Simulation summary

Formula & Symmetry & Method & Cohesive energy correction ΔE$_{coh}$ from AFQMC [eV atom⁻¹] \\
\hline
monoclinic As$_2$Cl & C2/m & AFQMC on cohesion (against r2SCAN+rVV10) & -0.08 \\
rhombohedral AuSrBaN & R3m & AFQMC on cohesion (against r2SCAN) & -0.09 \\
monoclinic Ga$_2$Mg$_2$SrN$_4$ & C2/m & AFQMC on cohesion (against r2SCAN) & 0.01 \\
zincblende MgSe & F$\bar{4}$3m & AFQMC on cohesion (against r2SCAN+rVV10) & -0.12 \\
trigonal Mg$_2$PbCl$_6$ & P$\bar{3}$1m & AFQMC on cohesion (against r2SCAN) & 0.09 \\
orthorhombic CdCa$_3$O$_4$ & Cmmm & AFQMC on cohesion (against r2SCAN) & -0.12 \\
cubic CuLi$_2$Sb & F$\bar{4}$3m & AFQMC on cohesion (against r2SCAN+rVV10) & -0.04 \\
K4BeAs2 & R-3m & AFQMC on cohesion (against r2SCAN+rVV10) & -0.16 \\
monoclinic CaLi$_2$I$_4$ & C2/m & AFQMC on cohesion (against r2SCAN+rVV10) & 0.00 \\
Ba2NF & R-3m & AFQMC on cohesion (against r2SCAN+rVV10) & -0.29 \\
trigonal Cd$_2$PbCl$_6$ & P$\bar{3}$1m & AFQMC on cohesion (against r2SCAN+rVV10) & -0.04 \\
LiAlSe2 & Pna21 & AFQMC on cohesion (against r2SCAN) & 0.10 \\
tetragonal GaCuGeS$_4$ & I$\bar{4}$ & AFQMC on cohesion (against r2SCAN) & 0.08 \\
cubic GaNaRb$_2$F$_6$ & Fm$\bar{3}$m & AFQMC on cohesion (against r2SCAN) & 0.02 \\
LiAlO2 & I-42d & AFQMC on cohesion (against r2SCAN) & 0.03 \\
rhombohedral Al$_2$SrSb$_2$O$_7$ & R32 & AFQMC on cohesion (against r2SCAN) & -0.01 \\